Simulation summary

With DD-PBE0 on HSE06 geometries, we obtain for C on O's site next to Sn on Hf's site in monoclinic HfO2 in P21/c (charge +1, spin 1/2, on the O site with 3 Hf at a mean 2.08 Å, about C1 symmetry, nucleus: Sn with 5 O at 2.06 to 2.19 Å and 1 C at 2.14 Å, part of the defect, 2.14 Å from the atom with the most spin) (remark: this charge is never the stable one) a site spin magnetisation (Voronoi-cell integration) of -0.006 electrons.